DFT results

L10 VRh, [110]–[001] shear strain: +3.38% | DFT-r2SCAN | average nearest-neighbor distance 2.597 angstrom | minimum first-shell distance around Rh 2.597 angstrom | longest Rh bond length in the first coordination shell 2.719 angstrom
Cd2Hg2Zn4SeS7 in Pm, +4.5% shear strain between [010] and [001] | DFT-r2SCAN | average nearest-neighbor distance 2.393 angstrom | minimum first-shell distance around Zn 2.314 angstrom | longest Zn bond length in the first coordination shell 2.491 angstrom